First-principles data

LAK on r2SCAN geometries run on amorphous indium-gallium oxide (1:2 In:Ga), O atom (bonded to 1 In and 2 Ga; 2.83 Å from the defect) at interstitial H (charge +1; as a hydroxyl; nearest metals Ga at 2.4 Å, In at 2.6 Å, In at 2.7 Å, In at 2.9 Å and Ga at 3.1 Å) (remark: such values missed their lab check; a learned potential made the glass; the sign means little, as η is near 1) finished: quadrupole coupling C_Q of ¹⁷O = -4.23 MHz
r²SCAN run on aluminum nitride, Ga incorporated on the Al sublattice paired with a N-site vacancy, charge +3, atom: Al with 4 N at 1.83 to 2.20 Å and 3 Al at 2.64 Å, 2.6 Å from the defect finished: Bader charge of Al (ground state) = 2.39 e, change in the Bader charge of Al (from the perfect crystal) = -0.02 e
DD-PBE0 on HSE06 geometries run on HfO2 (Pca21), Zr on Hf's site next to interstitial O, charge -1, spin 1/2, about C1 symmetry, nucleus: Hf with 7 O at 2.05 to 2.22 Å, 2.07 Å from the atom with the most spin (remark: this charge is never the stable one; the electron may be partly the host's own) finished: net spin on the atom (in its Voronoi cell) = -0.009 electrons
RPBE run on interstitial C at the coincidence interface of Al₃Sc(111) with N-terminated WC-type TaN(0001), 1 solute per 0.87 nm², 1:4 surface unit cell match, twist angle 0°, TaN strain -1.6% and -1.6% (remark: not checked against measurements; an idealized interface, with no sites tried inside the TaN) finished: segregation energy from an interstitial site in bulk Al3Sc (negative if bound) (most stable site) = -0.08 eV
PBEsol ΔSCF on r2SCAN+rVV10 geometries run on bare MgO(100) surface, surface Mg atom (bonded to 5 O; 2.2 Å below the adsorbate-free surface's top heavy atom) beside intact adsorbed TaCl5, surface coverage 0.71 nm⁻² (remark: its lab check passed, but had no case like this; a bond of the surface opens) finished: core-level Mg 2p3/2 binding-energy shift (relative to the substrate's own line) = 0.40 eV
r2SCAN+rVV10 with HSE06 band edges run on ordered Mg₀.₅Zn₀.₅Se (P4̄m2), Rh incorporated on the Zn sublattice, alloy with an ordered atomic arrangement (remark: such peaks were too low in GaN) finished: emission peak if radiative (electron capture at charge +1) = 1.82 eV
GGA-PBEsol run on iridium (Fm3̄m), (3 3 1̄) surface plane, stepped surface with (110) terraces, unreconstructed (remark: not checked against measurements) finished: surface energy = 3.2 J/m²
r²SCAN run on amorphous gallium-zinc oxide (5:1 Ga:Zn), Ga atom (bonded to 4 O at 1.81 to 1.86 Å) (the highest in coupling of 3 such), quenched sample no. 8, free of defects (remark: such values missed their lab check; a learned potential made the glass) finished: quadrupole coupling C_Q of ⁷¹Ga = 10.6 MHz, field-gradient asymmetry η = 0.76
r2SCAN+rVV10 run on zinc- and tungsten-codoped Hf₀.₅Zr₀.₅O₂, space group Pbcn (No. 60), cation-site fractions 6.25% Zn and 6.25% W, zero stress, one Hf₁₄Zr₁₄Zn₂W₂O₆₄ special quasirandom structure (SQS) finished: volume per cation site = 36.20 Å³
r2SCAN+rVV10 run on amorphous SiO₂ surface with an OH density of 4.1 nm⁻², reaction O-H* + O-Mn(EtCp)* → (O)2Mn* + EtCpH (later ligand exchange; following O-H* + Mn(EtCp)2 → O-Mn(EtCp)* + EtCpH; the grafted Mn is bonded to one O and one OH of the surface), lateral cell area of 1.45 nm² (remark: this method missed its lab check on barriers; one patch of a glass that a learned potential made; the reference surface isn't in its lowest form) finished: activation barrier (from the start of the path) = 0.37 eV, reverse barrier (from the adsorbed products) = 0.64 eV, overall barrier (largest rise from any state to a later one, desorption included) = 1.33 eV
LAK on r2SCAN geometries run on Ga₂O₃ in the amorphous phase, Ga atom (neighbours O at 1.81, 1.82 and 1.83 Å; H at 1.68 Å; nearest metal Ga at 2.96 Å; 1.68 Å from the defect) at an O vacancy holding one H (charge +1; as H on metal; the missing O was bonded to 3 Ga; nearest metals Ga at 1.9 Å, Ga at 1.9 Å, Ga at 2.2 Å, Ga at 3.2 Å and Ga at 3.4 Å) (remark: such values missed their lab check; a learned potential made the glass) finished: quadrupole coupling C_Q of ⁷¹Ga = 19.7 MHz, field-gradient asymmetry η = 0.54
a collision-limit estimate on PBE0-D3(BJ) run on gas-phase reaction NbCl5(NH3) → NbCl5 + NH3 (remark: not checked against measurements) finished: log10 of an upper bound on the high-pressure rate constant in s⁻¹ (200 °C) = 5.4, log10 of an upper bound on the high-pressure rate constant in s⁻¹ (300 °C) = 7.4, log10 of an upper bound on the high-pressure rate constant in s⁻¹ (400 °C) = 8.7
rev-vdW-DF2 run on N₂O adsorbed on Cl-precovered Mo(110) with 8.9 Cl atoms per nm², lateral cell area: 1.12 nm² (remark: the layer rearranges into a higher form than its reference, and a lower one may exist; an adsorbed state may be short-lived) finished: net Bader charge on the adsorbate = -1.23 e, work function change on adsorption = 0.28 eV, highest harmonic wavenumber of the adsorbate = 1378 cm-1
LAK ΔSCF on r2SCAN geometries run on amorphous In-Ga-Zn-O (In:Ga:Zn = 1:4:1), O atom (neighbours Ga at 1.83 Å (which has 5 O), Ga at 1.93 Å (6 O), Zn at 2.10 Å (4 O), Ga at 2.12 Å (5 O); 3.88 Å from the defect) at an O vacancy (charge +2; the missing O was bonded to 1 In, 1 Ga and 1 Zn; nearest metals Zn at 2.2 Å, In at 2.4 Å, Ga at 2.7 Å, Ga at 3.2 Å and Ga at 3.8 Å) (remark: not checked against measurements; a learned potential made the glass; without the cell's charged background, about 0.2 eV higher per unit of positive charge) finished: core-level O 1s binding-energy shift (relative to its element's mean in the defect-free film) = 0.67 eV
r²SCAN run on amorphous In-Ga-Zn oxide (In:Ga:Zn = 3:1:2), Zn atom (bonded to 3 O; to 4 O without the defect; 2.76 Å from the defect) at an O vacancy holding two H (charge 0; as two H on metals; the missing O was bonded to 2 In, 1 Ga and 1 Zn; nearest metals In at 2.0 Å, In at 2.2 Å, Ga at 2.3 Å, Zn at 2.8 Å and Ga at 3.3 Å) (remark: not checked against measurements; a learned potential made the glass; includes a lasting rearrangement of the glass; with the core hole its sign may differ) finished: initial-state Zn 1s binding-energy shift (relative to its element's mean in the defect-free film) = 0.72 eV, initial-state Zn 1s binding-energy shift (relative to the same atom without the defect) = 0.65 eV
DLPNO-CCSD(T)/CBS//B3LYP-D4 plus ωB97M-V/SMD solvation run on cleavage of the Si–O bond in Si(OH)F₂-OH by aqueous HF₂⁻, explicit solvation by 3 further H2O, 1 mol dm⁻³ etchant, by an associative mechanism (remark: this method missed its lab check) finished: Gibbs energy of the reactant complex relative to the separated reactants (25 °C) = 2.9 kJ/mol, Gibbs energy of the first intermediate relative to the separated reactants (adduct, 25 °C) = -3.2 kJ/mol, Gibbs energy of the second transition state relative to the separated reactants (2 H transfers, 25 °C) = 26.0 kJ/mol, Gibbs energy of the second intermediate relative to the separated reactants (adduct, 25 °C) = 13.7 kJ/mol, Gibbs energy of the third intermediate relative to the separated reactants (adduct, 25 °C) = 13.6 kJ/mol
GGA-PBEsol run on Si diffusion along the Σ7 (21-30)[0001] symmetric tilt grain boundary in hcp Ru (remark: the same calculation in r2SCAN missed its lab check) finished: activation energy including any defect formation (along [0001]) = 2.07 eV, activation energy including any defect formation (along [4-510]) = 4.22 eV
r2SCAN+rVV10 on r2SCAN geometries run on (0001) surface of 4H-SiC with every top-layer Si capped by a single H, recoil ejection of C from the surface, primary knock-on atom C, 2.10 Å deeper than the outermost atom, 4 C–Si bonds to the slab, directed along the normal toward vacuum, 0.98 nm² cell, 0 K (remark: not checked against measurements) finished: frozen-atom removal energy (to take neutral C far away with every atom frozen) = 13.32 eV
DD-r2SCAN run on α-Al2O3 (R-3c), interstitial Ta, net spin 1 μB at charge +2 and 2 μB at charge +1 (remark: one charge is never the lowest (negative U)) finished: mass-weighted displacement ΔQ between the charge states (+2/+1) = 1.43 amu^½ Å, largest displacement of an atom between the charge states (+2/+1) = 0.12 Å
r²SCAN run on niobium disilicide (P6₂22), C at a vacancy trap on the Nb sublattice, vacancy creation plus C insertion beside 4 Si, CH₄ dissociating to supply C and give off H₂, removed Nb at the pure element's chemical potential (remark: not checked against measurements) finished: solution energy (without zero-point energy) = 7.04 eV, solution energy (with zero-point energy) = 6.46 eV
r²SCAN run on wz-Al₀.₇₅Sc₀.₂₅N:Zn,Zr with 2.08% Zn and 2.08% Zr as percentages of all cation sites, stress-free, single Al₃₄Sc₁₂ZrZnN₄₈ special quasirandom structure, collective polarization reversal through the hexagonal-BN-like intermediate (remark: not checked against measurements) finished: switching barrier = 124.8 meV per formula unit, energy of the reversed state relative to the start, with the dopants left in place = 6.6 meV per formula unit, spontaneous polarization (half the charge switched along c) = 115.8 μC/cm²
RPBE run on nickel trialuminide (Pnma), Fe3C type, c < a < b setting, pulled along [100] with all other stress components zero finished: true tensile stress (at 1% tensile strain) = 1.34 GPa, true tensile stress (at 2.5% tensile strain) = 3.48 GPa, true tensile stress (at 5% tensile strain) = 6.90 GPa, true tensile stress (at 7.5% tensile strain) = 9.37 GPa, true tensile stress (at 10% tensile strain) = 10.6 GPa, true tensile stress (at 11.4% tensile strain) = 10.6 GPa
rev-vdW-DF2 run on elementary step Al(C₂H₅)₃Cl* → Al(C₂H₅)₂Cl* + C₂H₅* on RuAl(110) with mixed Al/Ru termination (remark: this method missed its lab check; a bond is so stretched that an adsorbate may be little more than its pieces) finished: activation barrier from the adsorbed reactant = 0.42 eV
r²SCAN run on Cl_O defect in a-In-Ga-Zn-O with a cation ratio of In:Ga:Zn = 1:1:2, O site with initial bond lengths O–Zn = 1.94 and 2.00 Å, O–In = 2.12 Å, O–Ga = 2.14 Å (remark: a learned potential made the glass; not checked against measurements; one site in one model; includes a lasting rearrangement of the glass) finished: Fermi level, counted upwards from the conduction band minimum, at which the ion takes two electrons and parts into a neutral O vacancy and a distant ion (charge +1) = 0.53 eV
optB86b-vdW on r2SCAN geometries run on hafnium monocarbide (Fm3̄m), Rh diffusion via vacancies, occupying the C lattice site, associated with a missing C atom (remark: the same calculation in r2SCAN missed its lab check) finished: activation energy of diffusion at a fixed vacancy concentration = 2.87 eV
rev-vdW-DF2 with spin-orbit coupling run on In₂SSe bilayer of GaSe-type layers in AbbA BaaB stacking, the lower layer S-In-In-Se and the upper Se-In-In-S from the bottom, stacking listed bottom to top, anions in uppercase (remark: not checked against measurements) finished: valence band maximum relative to the vacuum above (at 0.22 of the way from Γ to K) = -6.164 eV, share of the valence band maximum on layer 1 from the bottom = 50 %, share of the valence band maximum on layer 2 from the bottom = 50 %, conduction band minimum relative to the vacuum above (at Γ) = -5.103 eV, share of the conduction band minimum on layer 1 from the bottom = 50 %, share of the conduction band minimum on layer 2 from the bottom = 50 %
BEEF-vdW on rev-vdW-DF2 geometries run on bare Ti(0001), ordered monolayer of the carboxylic acid C9H18O2 (R-COOH → RCOO* + ½ H2, R = octyl), 4.49 molecules per nm², 1 per cell (remark: this kind of calculation missed its lab check; r2SCAN+rVV10's magnetism here may be an artefact; such changes were mostly too negative; a carboxylate has bent over, and binds through its carbon too; without spin, though the layer may be magnetic) finished: change in work function on coating = -1.31 eV
r2SCAN ΔSCF on r2SCAN+rVV10 geometries run on TiN(111) slab capped by a complete layer of NH in place of the next N plane, surface N atom (bonded to 3 Ti, and to Al of the adsorbate; level with the adsorbate-free surface's top heavy atom) beside intact adsorbed AlMe2Cl, surface coverage 1.08 nm⁻² (remark: its lab check passed, but had no case like this; an idealized termination; a bond of the surface opens) finished: core-level N 1s binding energy (from the Fermi level, calibrated to one measured line) = 395.89 eV, core-level N 1s binding-energy shift (relative to the substrate's own line) = -1.33 eV, initial-state part of the N 1s shift (relative to the substrate's own line) = -1.42 eV, final-state (screening) part of the N 1s shift (relative to the substrate's own line) = 0.09 eV
GGA-PBEsol run on Cu (Fm-3m), solute Zn on the (111) surface, unreconstructed, with the B step (close-packed, with a triangular microfacet), on the vicinal (332) surface with terraces 11.7 Å wide, one Zn per 7.6 Å of step, with Zn attached to the step as an adatom (remark: converged only to about 0.04 eV) finished: change in the work function from the clean surface's = -0.08 eV
HSE06 on r2SCAN+rVV10 geometries run on wurtzite Al0.67Sc0.33N with As on 8.33% of the anion sites, stress-free, one quasi-random Al32Sc16N44As4 cell, lowest unconstrained path found for polarization reversal in 48 formula units finished: calculated band gap (at the transition state) = 2.5 eV
r2SCAN + T-matrix run on zinc(II) oxide, F at an interstitial site, defect charge of -1 (remark: not checked against measurements; the defect's scattering is probably a little low; a charged defect's resonance can depend on the cell's size) finished: lowest resonant phonon-scattering frequency (sharp or broad, from the scattering phase shifts) = 5.6 THz
LAK on r2SCAN geometries run on amorphous In-Ga-Zn-O (In:Ga:Zn = 4:2:3), O atom (bonded to 2 In and 2 Zn; 3.87 Å from the defect) at interstitial H (charge +1; as a hydroxyl; nearest metals In at 2.6 Å, In at 2.7 Å, In at 2.8 Å, In at 2.9 Å and Ga at 3.1 Å) (remark: such values missed their lab check; a learned potential made the glass) finished: quadrupole coupling C_Q of ¹⁷O = 2.17 MHz